Simulation summary

crystal	space group	functional	result	observed
K₂SnF₆	P3̄	GGA-PBEsol	density 3.679 g/cm³; mean distance to the nearest neighbour 2.159 Å; lattice constant a 5.918 Å; lattice constant c 4.627 Å; mean distance from the Sn site to its 6 nearest neighbours 1.990 Å	-
willemite-II Si3N4	I-43d	GGA-PBE	density 3.408 g/cm³; mean distance to the nearest neighbour 1.756 Å; lattice constant a 6.490 Å; shortest distance from Si to another atom 1.756 Å	Si3N4 (phase not stated): density = 3.2 g/cm³ (fiber)